First-principles data

Within DFT-r2SCAN, the (11-20) ZrMo2SiC4 surface [P3m1, no. 156] (thickness t = 5.1 Å) is found to have a N(E) within ~0.2 eV of EF of 0.274 states/eV per atom.